Computed values

TaNb2Rh (No. 40) by r²SCAN -> unscreened Drude ħω_p 3.75 eV, ħω of the lowest plasmon 10.47 eV, plasmonic FOM (−Re ε/Im ε) at 633 nm 0.14, solar-weighted absorptance of an optically thick sample 33 %, visible light transmittance of a 10 nm film 10 %, spectral extent of optical hyperbolicity 0.00 eV
Mg5PtAu6 (No. 71) by r²SCAN -> unscreened Drude ħω_p 6.33 eV, smallest principal value of unscreened ħω_p 5.90 eV, plasmonic FOM (−Re ε/Im ε) at 633 nm 1.0, solar-weighted absorptance of an optically thick sample 22 %, visible light transmittance of a 10 nm film 25 %, spectral extent of optical hyperbolicity 0.00 eV
La3Al2Ge2 (C2/m) by r²SCAN -> unscreened Drude ħω_p 2.56 eV, smallest principal value of unscreened ħω_p 2.43 eV, ħω of the lowest plasmon 13.19 eV, solar-weighted absorptance of an optically thick sample 50 %, visible light transmittance of a 10 nm film 25 %, spectral extent of optical hyperbolicity 0.00 eV
Pd7Ag (No. 225) by r²SCAN -> unscreened Drude ħω_p 6.31 eV, ħω of the lowest plasmon 7.71 eV, plasmonic FOM (−Re ε/Im ε) at 633 nm 0.79, solar-weighted absorptance of an optically thick sample 26 %, visible light transmittance of a 10 nm film 25 %, average imaginary part of the interband relative permittivity (800–2500 nm) 38
Mg3Rh3Ga2B (No. 189) by r²SCAN -> unscreened Drude ħω_p 2.87 eV, smallest principal value of unscreened ħω_p 2.46 eV, ħω of the lowest plasmon 16.46 eV, solar-weighted absorptance of an optically thick sample 43 %, visible light transmittance of a 10 nm film 23 %, spectral extent of optical hyperbolicity 0.00 eV
ScZr4Zn (No. 123) by r²SCAN -> unscreened Drude ħω_p 3.32 eV, smallest principal value of unscreened ħω_p 2.54 eV, ħω of the lowest plasmon 15.38 eV, plasmonic FOM (−Re ε/Im ε) at 633 nm 0.06, solar-weighted absorptance of an optically thick sample 41 %, visible light transmittance of a 10 nm film 24 %
Ba2Pd4ZnSn3 (No. 115) by r²SCAN -> unscreened Drude ħω_p 4.11 eV, smallest principal value of unscreened ħω_p 3.16 eV, ħω of the lowest plasmon 11.16 eV, plasmonic FOM (−Re ε/Im ε) at 633 nm 0.61, solar-weighted absorptance of an optically thick sample 37 %, visible light transmittance of a 10 nm film 43 %
AgZnGa2 (C2/c) by r²SCAN -> unscreened Drude ħω_p 6.94 eV, smallest principal value of unscreened ħω_p 6.19 eV, ħω of the lowest plasmon 12.67 eV, plasmonic FOM (−Re ε/Im ε) at 633 nm 0.87, solar-weighted absorptance of an optically thick sample 22 %, visible light transmittance of a 10 nm film 13 %
Mn2CrGa (No. 123) by r²SCAN -> unscreened Drude ħω_p 4.29 eV, smallest principal value of unscreened ħω_p 3.45 eV, ħω of the lowest plasmon 14.89 eV, plasmonic FOM (−Re ε/Im ε) at 633 nm 0.04, solar-weighted absorptance of an optically thick sample 45 %, visible light transmittance of a 10 nm film 27 %
Sc5Pd6Al (No. 71) by r²SCAN -> unscreened Drude ħω_p 4.84 eV, smallest principal value of unscreened ħω_p 4.30 eV, ħω of the lowest plasmon 11.72 eV, plasmonic FOM (−Re ε/Im ε) at 633 nm 0.72, solar-weighted absorptance of an optically thick sample 37 %, visible light transmittance of a 10 nm film 55 %
LaMg2Sb2 (No. 164) by r2SCAN+rVV10 -> unscreened Drude ħω_p 3.24 eV, smallest principal value of unscreened ħω_p 1.02 eV, ħω of the lowest plasmon 13.27 eV, interband absorption onset energy 0.34 eV, solar-weighted absorptance of an optically thick sample 63 %, visible light transmittance of a 10 nm film 42 %
IrIn3Sn (C2/m) by r²SCAN -> unscreened Drude ħω_p 4.60 eV, smallest principal value of unscreened ħω_p 3.72 eV, ħω of the lowest plasmon 12.29 eV, plasmonic FOM (−Re ε/Im ε) at 633 nm 0.33, solar-weighted absorptance of an optically thick sample 35 %, visible light transmittance of a 10 nm film 24 %